Crystal & Case & Theory & Remark & ⟨d⟩ of the stretching bonds [Å] \\
\hline
α-cristobalite SiO2(101) surface with 4.9 single silanol groups per nm² & band of the Si-O stretch of OH bonded to Hf and Si (one mode per cell) at the reacting site after the step O-H* + HfI4 → O-HfI3* + HI, cell area 1.6 nm² & HSE06-D3(BJ) & the product may have lower forms & 1.677 \\